First-principles data

r²SCAN run on InGaZnO₄ (IGZO) (R3m, no. 160), Pb_In center, 1/4 substitution (remark: doubtful: the k-mesh, or the interpolation on it, may be too coarse) finished: net spin moment of the cell = 0.125 μB, largest spin moment on one atom = 0.026 μB
LDA run on TiCuAl intermetallic (P6̄m2, no. 187), (112̄0) surface, 6.3-Å-thick slab (remark: doubtful: it includes the strain energy of another functional's geometry) finished: surface energy = 2.1 J/m²
r²SCAN run on SrAu6Ga4 (P-6m2), In substituting for Ga (9-fold site), 1 in 12 finished: substitution energy = 0.0 eV
PBEsol run on HfGe (hafnium germanide), film with its surfaces parallel to the (001) planes, around 10 angstroms thick, outermost germanium swapped out for nickel finished: work function = 4.1 eV
r²SCAN run on Mg₅La₂Sc intermetallic (I4/mmm, no. 139), (100) surface, 12.5-Å-thick slab (remark: doubtful: the cell's symmetry or starting geometry may have kept it from a lower structure) finished: surface energy = 0.9 J/m²
HSE06 run on In6 N1 P5 (Pmm2, no. 25), Sn_In center (site 4 of 4), 1/12 substitution finished: calculated widest gap near the Fermi level = 0.253 eV, calculated gap between filled and empty levels = 0.000 eV
r2SCAN+SOC run on Zr3TiAs4 (P3m1), (11-20) surface, 9.3 Å film (remark: doubtful: it includes the strain energy of another functional's geometry) finished: surface energy = 1.5 J/m²
PBEsol run on ScZn₂BiO₆ (scandium zinc bismuth oxide) (R3, no. 146), V_O (q = 0) center (site 2 of 2), 40-atom host supercell finished: calculated gap between filled and empty levels = 0.564 eV
r²SCAN run on L12 NbRu₃, W_Nb center, 1/8 substitution finished: lattice constant a = 3.867 Å, mean distance from the doped site to its 12 nearest neighbours = 2.701 Å, change in volume per atom = -0.360 %
PBEsol run on SrBiAs (strontium bismuth arsenide) (Cmcm, no. 63), As_Bi (q = 0) center, pure-element reservoirs, 30-atom supercell (remark: doubtful) finished: defect formation energy = 0.0 eV
r²SCAN run on Y₂BiO₂ (yttrium bismuth oxide) (I4/mmm, no. 139), Hf_Y center, Hf doping level: 25% finished: lattice constant a = 3.841 Å, lattice constant c = 12.75 Å, mean distance from the doped site to its 4 nearest neighbours = 2.077 Å, change in volume per atom = -6.866 %
vdW-DF run on NiWO₄ (nickel tungstate) (P2/c, no. 13), Fe_Ni center, 1/4 substitution (remark: doubtful: it includes the strain energy of another functional's geometry) finished: substitution energy = -0.8 eV
optB88-vdW run on W₆Ag intermetallic (C2/m, no. 12) finished: density of states within about 0.2 eV of the Fermi level = 0.551 states/eV per atom
SCAN+rVV10 run on La2 O1 S2 (Ibam, no. 72), V_O (q = 0) center, 30-atom host supercell (remark: doubtful: the moment doesn't fit the electron count, so bands are partly filled on this k-mesh) finished: net spin moment of the cell = 0.898 μB, largest spin moment on one atom = 0.080 μB
HSE06 run on Rh2In3 (P-3m1), (0001) surface, 5.5 Å film finished: density of states within about 0.2 eV of the Fermi level = 0.405 states/eV per atom
HISS run on Sb2 Sr2 Te1(101) slab (I4/mmm, no. 139), 8.3-Å-thick slab finished: ionization potential = 3.0 eV
PET-OMat-S (machine-learned potential) run on Ni6Zn2N (Fm-3m) finished: volume = 11 Å³ per atom
r2SCAN+D3(BJ)-ATM run on Cu₃BiS₄ (copper bismuth sulfide) (Pmn2₁, no. 31), Mo_Bi center, 1/4 substitution (remark: doubtful: it includes the strain energy of another functional's geometry) finished: substitution energy = -1.2 eV
r²SCAN run on Zr₂IrNi₃Si₄ (zirconium iridium nickel silicide) (P4̄m2, no. 115), Ta_Zr center, 1/8 substitution finished: substitution energy = 2.0 eV
PBEsol run on CdSe (cadmium selenide) (Fm3̄m, no. 225), Bi_Cd center, 1/16 substitution (remark: doubtful) finished: substitution energy = -0.2 eV
r²SCAN run on Y₄ScAlO₉ (yttrium scandium aluminum oxide) (P2₁/c, no. 14) finished: shear modulus (Hill average) = 58.88 GPa, Young's modulus (Hill average) = 153.0 GPa, highest zone-centre vibration of the computed cell = 838.0 cm⁻¹, energy of mixing from Y4Al2O9 and Y4Sc2O9 in the P21/c structure = 19.23 meV/atom, Poisson's ratio (Hill average) = 0.299, longitudinal speed of sound in a polycrystal = 6.777 km/s
r2SCAN+D3(BJ)-ATM run on BaSr2Ga2Al3 (P63/mmc) finished: density of states within about 0.4 eV of the Fermi level = 0.376 states/eV per atom
r²SCAN run on Co₇Ni intermetallic (Fm3̄m, no. 225), Ir_Co center (next to 12 Co), Ir doping level: 14.3% finished: density of states within about 0.4 eV of the Fermi level = 0.857 states/eV per atom, spin polarisation near the Fermi level = -65.41 %, net spin moment of the cell = 13.17 μB, largest spin moment on one atom = 2.029 μB
r²SCAN run on MnNiCl6 (P-31m), neutral Cl interstitial, 24-atom cell finished: net spin moment of the cell = 16 μB, largest spin moment on one atom = 3.660 μB